hexagonal Ni3SrSi2 in P6/mmm by vdW-DF2 => lowest zone-center optical phonon frequency (negative if imaginary) 65.44 cm⁻¹